Computed values

crystal & symmetry & system & functional & remark & result \\
\hline
beta-Ga2O3 & #12 & complex of an Al-on-Ga substitution and a native O interstitial, charge +1, spin 1/2, on the Ga site with 6 O at a mean 2.00 Å, about C1 symmetry, nucleus: Ga with 4 O at 1.79 to 2.06 Å, 2.41 Å from the atom with the most spin & DFT-HSE06 & - & e²qQ/h for ⁶⁹Ga 77.7 MHz; ηQ 0.16; net spin within the atom's Voronoi cell -0.002 electrons; PAW-sphere s spin population of the atom -0.001 electrons; PAW-sphere p spin population of the atom -0.002 electrons \\
D019 MoRh3 & #194 & - & RPBE + Boltzmann transport & the same calculation in r2SCAN missed its lab check & electrical resistivity due to phonon scattering at 373 K, current along a 27.0 μΩ cm; electrical resistivity due to phonon scattering at 373 K, current along c 26.9 μΩ cm; direction-averaged phonon-limited resistivity at 373 K 27.0 μΩ cm \\
amorphous InGaZnO4 (cooled at 3 K/ps) & - & Ga atom (bonded to 4 O and 1 H; to 4 O without the defect; 1.97 Å from the defect) at interstitial H (charge -1; as H on metal; nearest metals Zn at 1.6 Å, Ga at 2.0 Å, Zn at 2.2 Å, Zn at 2.8 Å and Ga at 2.9 Å) & HSE06 on r2SCAN geometries & such values missed their lab check; a learned potential made the glass; usually not the lowest form at this charge & NQCC C_Q for Ga-71 -15.4 MHz \\
gas-phase electron-impact dissociative ionization e + SiFCl2I → SiFCl2⁺ + I + 2e & - & - & r2SCAN-D4//ωB97X-D3(BJ) & not checked against measurements & thermochemical onset at 0 K 11.36 eV \\